At the HSE06 hybrid DFT level, K3TeO3F3 (R3) (-1.5% biaxial strain in the (0001) plane) shows a volume per atom of 17.3 A^3/atom.